Calculated properties

amorphous In-Ga-Zn-O (In:Ga:Zn = 2:3:1), Ga atom (bonded to 4 O; to 5 O without the defect; 2.43 Å from the defect) at an O vacancy holding one H (charge +1; as H on metal; the missing O was bonded to 2 In and 2 Ga; nearest metals In at 2.1 Å, Ga at 2.2 Å, Ga at 2.4 Å, In at 2.5 Å and Zn at 2.9 Å) by HSE06 on r²SCAN geometries (remark: such values missed their lab check; a learned potential made the glass) => NQCC C_Q for Ga-71 24.6 MHz
osmium in P6<sub>3</sub>/mmc, self-supporting film (orientation (0001), thickness 1.08 nm), 5 atomic layers thick, top surface covered by an ordered nitrogen overlayer at 7.7 atoms nm⁻², T = 300 K, current ∥ [1-100] by r2SCAN (remark: not checked against measurements) => width-normalised Sharvin conductance G<sub>Sh</sub>/W 16.8 G₀/nm, specific ballistic conductance G<sub>b</sub>/A 1.21 ×10¹⁵ S/m², Sharvin conductance per unit area relative to the bulk value 1.07, CRTA conductivity divided by the bulk value at identical τ 0.733, G<sub>bal</sub>/G<sub>bal</sub>,clean along the same crystal direction 0.775
SiH<sub>3</sub>SiH<sub>2</sub>SiH<sub>2</sub>/Si-terminated Mo<sub>3</sub>Si(110) with an Br precoverage of 7.4 nm⁻², simulation cell of 1.35 nm² in the surface plane by rev-vdW-DF2 (remark: this method missed its lab check on clean surfaces; an adsorbate has partly split) => adsorption energy difference from the bare surface (positive if weaker) 2.12 eV
bare Ge(111), with adatoms and rest atoms (2×2), etch step Cl2(g) → 2 Cl (each on 1 Ge) (Cl2 breaking its Cl-Cl bond), periodic slab with a lateral area of 1.66 nm² by r²SCAN+rVV10 (remark: not checked against measurements) => product energy relative to the separated reactants -4.12 eV
AlN(0001), with NH2 on three in four of the top Al atoms and NH3 on the rest, then modified (NH2 replaced by F: 1.0 per nm²), recoil ejection of F from the surface, F atom 0.80 Å below the topmost atom, with 1 F-Al bond to the surface, recoil along the outward surface normal, 1.00 nm² cell, 0 K by r²SCAN molecular dynamics (remark: not checked against measurements; it probably comes clear as an ion, and the cost of making it neutral is counted; from the kinematics of one elastic head-on hit from behind, so not a sputtering threshold) => kinematic minimum of the He ion energy for producing the threshold recoil 15.2 eV, kinematic minimum of the Ne ion energy for producing the threshold recoil 8.74 eV, kinematic minimum of the Ar ion energy for producing the threshold recoil 10.0 eV, kinematic minimum of the Kr ion energy for producing the threshold recoil 14.5 eV, kinematic minimum of the Xe ion energy for producing the threshold recoil 19.8 eV, lowest primary electron energy able to impart the threshold recoil 70.8 keV
TiO<sub>2</sub>/HfO<sub>2</sub> superlattice (anatase structure, (001) orientation), period of 2 + 1 cation planes, relaxed to zero stress, C2/c symmetry, axes a ≤ b referred to the ideal anatase cell by r²SCAN+rVV10 (remark: not checked against measurements) => lattice parameter a 3.863 angstrom, unit cell parameter b 3.863 angstrom, cell parameter along the c axis 9.821 angstrom, volume per formula unit 36.64 Å3, maximum deviation of the cell angles from 90° 0.2 °
amorphous In-Zn oxide (In:Zn = 2:1), O atom (neighbours In at 2.07 Å (which has 5 O), In at 2.13 Å (6 O), In at 2.17 Å (5 O), In at 2.25 Å (5 O)), defect-free, quenched sample 6, 1 eV broadening, energy scale calibrated to ZnO's measured peak by r²SCAN with a full core hole (remark: such values missed their lab check; a learned potential made the glass) => O K-edge absorption onset at a cross section of 0.25 Mb 531.65 eV, O K-edge absorption centroid position in the 528–548 eV window 538.62 eV, O K-edge XANES peak energy (peak 1 of 3) 533.1 eV, O K-edge photoabsorption peak location (no. 2 of 3) 537.4 eV, O K-edge XAS peak energy E<sub>peak</sub> (3rd of 3) 544.3 eV
solid Ir(C12H15Si)(cod) (C12H15Si has SMILES C[Si](C)(C)[c-]1ccc2ccccc21), molecular crystal, space group Pbca, 8 formula units per primitive cell, hypothetical packing copied from the Co analogue by r²SCAN+rVV10//rev-vdW-DF2 (remark: the same calculation in rev-vdW-DF2 missed its lab check on differences between like compounds) => static energy of sublimation ΔE<sub>sub</sub>, phonons and molecular vibrations excluded 132.8 kJ mol⁻¹, enthalpy of sublimation at 298 K, estimated as the static sublimation energy minus 2RT 127.8 kJ mol⁻¹
an extra Rh atom in amorphous La2Si2O7, charge -1, Fermi level at mid-gap, mean over cells' lowest sites by r²SCAN+rVV10 on r²SCAN geometries (remark: not checked against measurements; a learned potential made the glass) => E<sub>sol</sub> (ref. bulk Rh) 3.03 eV, solution energy relative to a free Rh atom -2.76 eV
an extra Ni atom in amorphous GeSe, charge 0, mean over cells' lowest sites by PBEsol on r²SCAN geometries (remark: not checked against measurements; a learned potential made the glass) => E<sub>sol</sub> (ref. bulk Ni) -0.53 eV, solution energy relative to a free Ni atom -5.99 eV
interstitial N<sub>2</sub> molecule in 5:1:6 amorphous In-Ga-Zn oxide (ratio In:Ga:Zn), averaged over void-adjacent sites by r2SCAN (remark: a learned potential made the glass; not checked against measurements; a lower hop is often missed; one hop doesn't show how mobile it is) => minimum E<sub>a</sub> for one intersite jump of N<sub>2</sub> (q = 0) 1.70 eV
interstitial hydrogen in amorphous indium tungsten zinc oxide (In:W:Zn = 3:1:2) by r2SCAN (remark: a learned potential made the glass; not checked against measurements; leaves out levels buried in the valence band) => SD of the filled KS defect eigenvalue over sites, q = -1, OH plus trapped electron pair 0.30 eV
aqueous conversion of [Sn(CH2N5)(CH3N5)(OH)] (distorted trigonal pyramidal, singlet, ligand bound by 2 ring N, protonated at ring N) to [Sn(CH2N5)(CH3N5)(OH)(H2O)] (seesaw, singlet, ligand bound by 2 ring N, protonated at ring N), balanced by liquid water; ligand, in any protonation state: 5-aminotetrazolate by LC-ωPBE-D3(BJ)/SMD//B3LYP-D4 with no outer waters (remark: not checked against measurements) => change in standard Gibbs free energy at 25 °C 37.1 kJ mol⁻¹
bixbyite indium oxide, N<sub>O</sub>-H<sub>i</sub> associate, total magnetic moment 1 μB for q = +3 and 0 μB for q = +2, metastable configuration at q = +3 by HSE06 (remark: it has rearranged away from the named sites; one charge is never the lowest (negative U); the pair isn't bound at some charges; such energies were too low in their lab check) => vertical emission energy for radiative capture of an electron by the defect in charge state +3 0.61 eV
reaction of Ta(CH<sub>3</sub>)<sub>3</sub>Cl<sub>2</sub> with HCl to form Ta(CH<sub>3</sub>)<sub>2</sub>Cl<sub>3</sub> and CH<sub>4</sub> in the gas phase by r²SCAN-D4//ωB97X-D3(BJ) (remark: the same calculation in ωB97M-V missed its lab check on activation energies) => activation enthalpy ΔH‡ at 298 K for the singlet pathway from isolated reactants 14.4 kJ mol⁻¹
InAs in F-43m, in shear on (111) along [1-10], other stresses relaxed by r2SCAN => strain along the plane normal under 1.4% shear 0.0 %, strain along the plane normal under 3.5% shear 0.0 %, strain along the plane normal under 7% shear 0.0 %, strain along the plane normal under 10.5% shear 0.1 %, strain along the plane normal under 14% shear 0.1 %, strain along the plane normal under 17.5% shear 0.0 %
SiCl<sub>4</sub>(ad) → SiCl<sub>3</sub>(ad) + Cl(ad) on Ni-terminated δ-Ni<sub>2</sub>Si(100) (axis lengths b < a < c) with Ni precoverage 22.9 nm⁻², simulation cell of 1.05 nm² in the surface plane by optB88-vdW//rev-vdW-DF2 (remark: the same calculation in rev-vdW-DF2 missed its lab check on clean surfaces' barriers; the saddle is mainly another motion than the bond's breaking; the clean surface's value is doubtful; further bonds break past the saddle) => change in apparent activation energy relative to the clean surface, both measured from the gas phase -0.34 eV
HCl-induced rupture of the Zn–O bond of Zn(OH)(H<sub>2</sub>O)<sub>2</sub>–OIn(OH)<sub>2</sub>(H<sub>2</sub>O) in aqueous medium (cluster representing an oxide of In, Ga, Zn or Sn, like IGZO or ITO), microsolvated by 3 additional H2O, c(preassociated etchant) = 1 mol/L, entering ligand first adds to the metal center by ωB97M-V/SMD//B3LYP-D4 (remark: this method missed its lab check; the metal has fewer neighbors than in many solids, so may react far more easily than its film; the metal may hold too few waters; ωB97M-V's barriers on metals are below measured ones; forms with a further bridge, which can be much lower, were left out) => ΔE‡_elec(gas) contribution to ΔG‡ (25 °C) 69.2 kJ mol⁻¹, implicit solvation contribution to the free energy barrier at 25 °C -23.9 kJ mol⁻¹, ZPE correction to the activation free energy at 25 °C -3.5 kJ mol⁻¹, thermal enthalpy contribution to the Gibbs free energy of activation at 25 °C 0.0 kJ mol⁻¹, entropic contribution (−TΔS‡) to the Gibbs free energy of activation at 25 °C -0.5 kJ mol⁻¹
a Ga vacancy near the interface of Al2SiO5 on GaN(0001), 6.1 Å into the GaN from interface 1, the Ga face, (0001), of GaN against Al2SiO5, at a site bonded to 4 N, Fermi level at the VBM of GaN, against α-Ga by r2SCAN (remark: one site in one model; the defect moves or rebonds away from this site; not converged with the cell's size; not checked against measurements) => formation energy (q = +3) 6.29 eV
amorphous In-Ga-O with In:Ga = 1:2, O atom (neighbours Ga at 1.98 Å (which has 5 O), In at 2.13 Å (5 O), Ga at 2.14 Å (6 O), In at 2.22 Å (6 O)), quenched structure 2, no defects, broadening of 1 eV, energy axis shifted so the ZnO peak matches experiment by r²SCAN with half a core hole (remark: not checked against measurements; a learned potential made the glass) => O K-edge XAS peak cross-section (1st of 2 peaks) 0.99 Mb, O K-edge XANES peak height (absolute cross section, 2nd of 2 peaks) 1.14 Mb
amorphous Ga-Zn-O with Ga:Zn = 2:1, O atom (neighbours Ga at 1.83 Å (which has 5 O), Ga at 1.88 Å (5 O), Zn at 1.91 Å (4 O)), quenched structure 7, no defects, broadening of 1 eV, energy axis shifted so the ZnO peak matches experiment by r²SCAN with half a core hole (remark: such values missed their lab check; a learned potential made the glass) => O K-edge absorption onset at a cross section of 0.25 Mb 532.77 eV, O K-edge absorption centroid position in the 528–548 eV window 539.54 eV, O K-edge XANES peak energy (peak 1 of 2) 535.4 eV, O K-edge photoabsorption peak location (no. 2 of 2) 545.9 eV
zero-bias MIM junction of FE Hf<sub>0.5</sub>Zr<sub>0.5</sub>O<sub>2</sub>(111) (Pca2_1) with Ru(0001) on both sides, 6 cation planes thick, ordered alloy, hcp Ru strained to fit the film, abrupt single-domain model, polarization counted from cubic fluorite, with V in place of all the outermost cations and 1/2 O added for each outermost cation at its top interface, polarized away from the top interface by spin-polarized r²SCAN+rVV10 on geometries relaxed without spin (remark: the same calculation in HSE06 missed its lab check; sensitive to spin) => electron injection barrier at the electrode from which the polarization points away 2.25 eV, electron barrier height for polarization directed toward the interface 2.09 eV, p-type Schottky barrier with polarisation pointing away from the interface 2.29 eV, hole injection barrier at the electrode to which the polarization points 2.45 eV
uncovered (111) face of aluminum, Cl atom (bonded to Ta; Cl-Ta 2.37 Å) of intact adsorbed TaCl5, adsorbed at an areal density of 0.91/nm² by r²SCAN on r²SCAN+rVV10 geometries => Bader atomic charge q(Cl) in the electronic ground state -0.55 e
gaseous Nb(SH)2, name: bis(sulfanyl)niobium by binary-encounter-Bethe (BEB) theory on G0W0 levels//ωB97X-D3(BJ) (remark: not checked against measurements) => total ionisation cross section σ<sub>ion</sub> for 50 eV electrons 14.9 Å², total ionisation cross section σ<sub>ion</sub> for 70 eV electrons 14.9 Å², total ionisation cross section σ<sub>ion</sub> for 100 eV electrons 13.9 Å², total ionisation cross section σ<sub>ion</sub> for 200 eV electrons 10.4 Å², total ionisation cross section σ<sub>ion</sub> for 500 eV electrons 5.84 Å², total ionisation cross section σ<sub>ion</sub> for 1000 eV electrons 3.48 Å²
gaseous ZrCl3Br, name: bromotrichlorozirconium by binary-encounter-Bethe (BEB) theory on G0W0 levels//ωB97X-D3(BJ) (remark: not checked against measurements) => total ionisation cross section σ<sub>ion</sub> for 12 eV electrons 0.135 Å², total ionisation cross section σ<sub>ion</sub> for 15 eV electrons 2.63 Å², total ionisation cross section σ<sub>ion</sub> for 20 eV electrons 7.38 Å², total ionisation cross section σ<sub>ion</sub> for 30 eV electrons 13.2 Å², total ionisation cross section σ<sub>ion</sub> for 50 eV electrons 17.5 Å², total ionisation cross section σ<sub>ion</sub> for 70 eV electrons 18.1 Å²
monoclinic P21/c Hf<sub>0.5</sub>Zr<sub>0.5</sub>O<sub>2</sub> with 6.25% cation-site Pr doping and 1.56% of O sites vacant for charge compensation, relaxed lattice parameters and positions (zero stress), one Hf<sub>15</sub>Zr<sub>15</sub>Pr<sub>2</sub>O<sub>63</sub> SQS, no configurational averaging by HSE06 (remark: not checked against measurements; 4f levels left out) => computed E<sub>gap</sub> (counting any defect levels) 5.20 eV
bilayer of H-WSTe (S-W-Te from the bottom) on H-WSTe (Te-W-S from the bottom) with its upper layer shifted 1/6 of the cell's long diagonal from AbA AbA stacking, sites lettered from the bottom, anions in capitals, AbA BcB is at 1/3 by r²SCAN+rVV10 (remark: not checked against measurements) => ΔE relative to AbA BcB stacking 52.67 meV per unit cell, distance from the top atomic plane of the lower layer to the bottom atomic plane of the upper layer 3.408 angstrom, dipole potential step (upper vacuum relative to lower vacuum) -12.7 mV
α-In<sub>2</sub>Se<sub>3</sub>-type monolayer of In<sub>2</sub>SSe<sub>2</sub> (Se-In-S-In-Se from the bottom), lowest form kept from a search in a 1×1 cell, on the polar form's lattice, space group P3m1 by r²SCAN+rVV10 (remark: not checked against measurements; only roughly relaxed, and may have returned to the polar or another known form) => energy difference ΔE with respect to the polar phase 0.00 meV per 5-atom cell, magnitude of the electrostatic potential drop across it 1.51 V, thickness d (outermost atomic plane to outermost atomic plane) 6.56 angstrom
α-cristobalite SiO<sub>2</sub>(101) surface with 4.9 single silanol groups per nm², band of the bend of OH bonded to Si (the lower in wavenumber of 2 such; one mode per cell) at the reacting site after the step Zn-O-H* + Hf(NMe2)4 → Zn-O-Hf(NMe2)3* + HNMe2 (earlier: ZnMe2 binds at O-H and loses Me as CH4, then H2O replaces the grafted group's Me with OH, releasing CH4), lateral cell size 1.6 nm² by r²SCAN+rVV10 (remark: such values missed their lab check in r2SCAN+rVV10; the product may have lower forms) => harmonic normal-mode frequency 1015 cm⁻¹, harmonic frequency with H replaced by D 777 cm⁻¹
wurtzite gallium nitride, Li<sub>Ga</sub>-Si<sub>Ga</sub> associate, charge +1, spin 1, about C1 symmetry, nucleus: Ga with 4 N at 1.92 to 1.95 Å, 1.95 Å from the atom with the most spin by HSE06 (remark: the isotropic part lacks core polarization) => isotropic hyperfine parameter a(⁶⁹Ga) -52.3 MHz, axial hyperfine coupling constant b of ⁶⁹Ga (with A∥ = a + 2b) 0.71 MHz
gas-phase dissociation MnCp(CO)2(OH2)⁺ → MnCp(CO)(OH2)⁺ + CO by ωB97M-V//ωB97X-D3(BJ) (remark: not checked against measurements; the double hybrid and the other functionals disagree) => dissociation energy (T = 0 K) 0.49 eV
free-standing (011) slab of polar orthorhombic (Pca21) HfO<sub>2</sub> with 8 cation layers, polar axis [001], (1×2) surface cell of 74 Å² with 3 × (F⁻ adsorbed on the P+ surface, F substituted for O on the P− surface) by one-shot HSE06 on r²SCAN+rVV10 orbitals and geometries (remark: not checked against measurements; includes the effect of the field from its faces' net charge; the bare film is only metastable; it may have no barrier to the lower form; only metastable) => per-pair energy of placing charges on the bare film's surfaces by reaction with HF and elimination of H<sub>2</sub>O (negative means energetically favourable) -3.137 eV